First-principles data

Formula  Case  Method  Remark  Result
Me-amd adsorbed on Ni-terminated δ-Ni2Si(100) (axes b < a < c)  Me-amd: N,N'-dimethylacetamidinate  rev-vdW-DF2  -  nearest surface Ni distance from adsorbate N 1.89 angstrom; nearest surface Si distance from adsorbate N 1.86 angstrom; max. C-N bond length (adsorbate) 1.46 angstrom; r(C–C) within the adsorbate 1.51 angstrom
N2O adsorbate on Ni(111)  -  rev-vdW-DF2  -  nearest surface Ni distance from adsorbate N 1.83 angstrom; nearest surface Ni distance from adsorbate O 1.93 angstrom; r(N–N) within the adsorbate 1.32 angstrom; adsorbate N–O bond length 1.34 angstrom
atomic N adsorbed on bare NiSi(010), in the setting Pnma, whose b is the shortest axis  coverage of 0.89 nm⁻²  r2SCAN+rVV10  the thin slab distorts; the surface is metastable, as it has a lower form  minimum N-Ni distance between adsorbate N and surface Ni 1.98 angstrom; minimum N-Si distance between adsorbate N and surface Si 1.73 angstrom